Simulation summary

PdNi3Ge2Si2 (Pm)
functional: revPBE
calculated band gap: 0.00 eV

Ti2GaAl (Cmmm), +1.5% uniaxial strain along [010]
functional: DFT (PBE)
calculated band gap: 0.00 eV

YSc2N3 (P-3m1, #164)
functional: mBJ
calculated band gap: 0.96 eV

Mg5Zn2O7 (R-3m, #166), +4.5% uniaxial strain along [11-20], other dimensions held
functional: DFT (PBE)
calculated band gap: 2.67 eV

ordered ScIn0.5Ga0.5O3 (R3, #146)
functional: GW (G₀W₀@PBE)
calculated band gap: 4.83 eV

TaWMo2C4 (P3m1, #156), on the lattice of TaWMo2N4
functional: DFT (PBE)
calculated band gap: 0.00 eV

ordered CuIn0.5Ga0.5O2 (P-3m1, #164)
functional: WC
calculated band gap: 0.45 eV

MgMnF4 (Cmmm, #65), on the lattice of MgCoF4
functional: hybrid DFT (HSE06)
calculated band gap: 4.97 eV

ordered InSbSe0.5Te2.5, sheet
functional: hybrid DFT (HSE06)
remark: doubtful: the step to a band edge, which was taken from another method's bands, may not hold here
calculated band gap: 0.00 eV

cubic Li3Bi (Fm-3m, #225), +2.4% biaxial strain in the (001) plane
functional: DFT (PBEsol)
calculated band gap: 0.27 eV
experiment: unstrained Li3Bi (Fm-3m): band gap 0.7 eV (thermal gap)

Li2NiAs2 (Cmcm)
functional: DFT (PBE)
calculated band gap: 0.00 eV

RhCo (Pm-3m, #221)
functional: DFT-LDA
calculated band gap: 0.00 eV